Computed values

CF/cubic TaN(100) adsorption system (bare surface, distorted), non-dissociative adsorption, θ = 0.65 nm⁻²; rev-vdW-DF2 (remark: distant slab atoms move, so it may depend on the cell's size; the thin slab distorts; the surface is metastable, as it has a lower form; at best metastable, as a reacted form is lower in r2SCAN+rVV10); shortest interfacial C-Ta bond, adsorbate C to substrate Ta 2.19 Å
α-aluminium oxide, Si_Al-C_O pair, Q = +1, S = 1, ~C1; DD-PBE0 on HSE06 geometries; total aluminum spin population 0.17 electrons; total carbon spin population 1.46 electrons; total oxygen spin population 0.37 electrons; total silicon spin population 0.01 electrons